Calculated properties

Formula  System  Functional  Remark  Result
gaseous AlH2(NH2)  name: amidodihydridoaluminium  ωB97M-V//ωB97X-D3(BJ)  -  nitrogen 2p content of the orbital vacated by vertical electron removal 91 %; aluminum 3p content of the orbital vacated by vertical electron removal 8 %; root-mean-square (RMS) radius of the orbital from which the electron is removed in vertical ionization 1.1 angstrom
gaseous RhF(NH2)  name: amidofluororhodium  ωB97M-V//ωB97X-D3(BJ)  a ground state's spin is unsure; spin-contaminated  nitrogen 2p content of the orbital vacated by vertical electron removal 84 %; rhodium 4d content of the orbital vacated by vertical electron removal 14 %; root-mean-square (RMS) radius of the orbital from which the electron is removed in vertical ionization 1.3 angstrom
gaseous In(NEtMe)2  name: bis(ethylmethylamido)indium  ωB97M-V//ωB97X-D3(BJ)  spin-contaminated  nitrogen 2p content of the orbital vacated by vertical electron removal 42 %; indium 5s content of the orbital vacated by vertical electron removal 24 %; indium 5p content of the orbital vacated by vertical electron removal 16 %; hydrogen 1s content of the orbital vacated by vertical electron removal 10 %; fraction of the orbital vacated by vertical ionization not spanned by the occupied free-atom shells 4 %; root-mean-square (RMS) radius of the orbital from which the electron is removed in vertical ionization 2.2 angstrom
gaseous Zr(NMe2)4  name: tetrakis(dimethylamido)zirconium (TDMAZ)  ωB97M-V//ωB97X-D3(BJ)  -  nitrogen 2p content of the orbital vacated by vertical electron removal 75 %; hydrogen 1s content of the orbital vacated by vertical electron removal 18 %; root-mean-square (RMS) radius of the orbital from which the electron is removed in vertical ionization 2.3 angstrom
gaseous Ge(NH2)2  name: diamidogermanium  ωB97M-V//ωB97X-D3(BJ)  an electronic state is unsure  nitrogen 2p content of the orbital vacated by vertical electron removal 94 %; root-mean-square (RMS) radius of the orbital from which the electron is removed in vertical ionization 1.7 angstrom
gaseous ZnMe(NHMe)  name: methyl(methylamido)zinc  ωB97M-V//ωB97X-D3(BJ)  -  nitrogen 2p content of the orbital vacated by vertical electron removal 84 %; hydrogen 1s content of the orbital vacated by vertical electron removal 10 %; root-mean-square (RMS) radius of the orbital from which the electron is removed in vertical ionization 1.4 angstrom
gaseous SnH3(NMe2)  name: (dimethylamido)trihydridotin  ωB97M-V//ωB97X-D3(BJ)  -  nitrogen 2p content of the orbital vacated by vertical electron removal 71 %; hydrogen 1s content of the orbital vacated by vertical electron removal 22 %; root-mean-square (RMS) radius of the orbital from which the electron is removed in vertical ionization 1.6 angstrom
gaseous Ge(NCO)4  name: tetrakis(isocyanato)germane  ωB97M-V//ωB97X-D3(BJ)  -  nitrogen 2p content of the orbital vacated by vertical electron removal 63 %; oxygen 2p content of the orbital vacated by vertical electron removal 33 %; root-mean-square (RMS) radius of the orbital from which the electron is removed in vertical ionization 2.7 angstrom
gaseous P(NCO)3  name: tris(isocyanato)phosphine  ωB97M-V//ωB97X-D3(BJ)  -  nitrogen 2p content of the orbital vacated by vertical electron removal 32 %; phosphorus 3p content of the orbital vacated by vertical electron removal 30 %; phosphorus 3s content of the orbital vacated by vertical electron removal 18 %; oxygen 2p content of the orbital vacated by vertical electron removal 14 %; root-mean-square (RMS) radius of the orbital from which the electron is removed in vertical ionization 2.1 angstrom
gaseous Mg(NCO)2  name: bis(isocyanato)magnesium  ωB97M-V//ωB97X-D3(BJ)  -  nitrogen 2p content of the orbital vacated by vertical electron removal 60 %; oxygen 2p content of the orbital vacated by vertical electron removal 36 %; root-mean-square (RMS) radius of the orbital from which the electron is removed in vertical ionization 3.1 angstrom
gaseous SiEt(NMe2)3  name: tris(dimethylamino)(ethyl)silane  ωB97M-V//ωB97X-D3(BJ)  -  nitrogen 2p content of the orbital vacated by vertical electron removal 77 %; hydrogen 1s content of the orbital vacated by vertical electron removal 18 %; root-mean-square (RMS) radius of the orbital from which the electron is removed in vertical ionization 2.2 angstrom
gaseous HfH(NMe2)3  name: tris(dimethylamido)hydridohafnium  ωB97M-V//ωB97X-D3(BJ)  -  nitrogen 2p content of the orbital vacated by vertical electron removal 68 %; hydrogen 1s content of the orbital vacated by vertical electron removal 19 %; hafnium 5d content of the orbital vacated by vertical electron removal 8 %; root-mean-square (RMS) radius of the orbital from which the electron is removed in vertical ionization 1.6 angstrom
gaseous ZnH(hmds)  name: (bis(trimethylsilyl)amido)hydridozinc  ωB97M-V//ωB97X-D3(BJ)  -  nitrogen 2p content of the orbital vacated by vertical electron removal 67 %; carbon 2p content of the orbital vacated by vertical electron removal 23 %; root-mean-square (RMS) radius of the orbital from which the electron is removed in vertical ionization 1.9 angstrom
gaseous MoCl5(NHMe)  name: pentachloro(methylamido)molybdenum  ωB97M-V//ωB97X-D3(BJ)  -  nitrogen 2p content of the orbital vacated by vertical electron removal 43 %; chlorine 3p content of the orbital vacated by vertical electron removal 38 %; molybdenum 4d content of the orbital vacated by vertical electron removal 10 %; hydrogen 1s content of the orbital vacated by vertical electron removal 6 %; root-mean-square (RMS) radius of the orbital from which the electron is removed in vertical ionization 2.1 angstrom
gaseous SnH3(NCO)  name: trihydrido(isocyanato)tin  ωB97M-V//ωB97X-D3(BJ)  -  nitrogen 2p content of the orbital vacated by vertical electron removal 52 %; oxygen 2p content of the orbital vacated by vertical electron removal 32 %; hydrogen 1s content of the orbital vacated by vertical electron removal 10 %; root-mean-square (RMS) radius of the orbital from which the electron is removed in vertical ionization 1.8 angstrom
gaseous GeF2(NH2)2  name: diaminodifluorogermane  ωB97M-V//ωB97X-D3(BJ)  -  nitrogen 2p content of the orbital vacated by vertical electron removal 92 %; fluorine 2p content of the orbital vacated by vertical electron removal 4 %; root-mean-square (RMS) radius of the orbital from which the electron is removed in vertical ionization 1.8 angstrom